Computed values

Na incorporated on the As sublattice in monoclinic arsenic tritelluride (on the 4i site with 3 Te neighbours at a mean 2.66 Å) was studied in r²SCAN+rVV10, where its nearest-neighbour Na–Te distance, charge state 0 equals 3.12 Å, its Na dopant offset from the lattice site at q = 0 equals 0.68 Å, its nearest-neighbour Na–Te distance, charge state -2 equals 3.08 Å and its Na dopant offset from the lattice site at q = -2 equals 0.81 Å.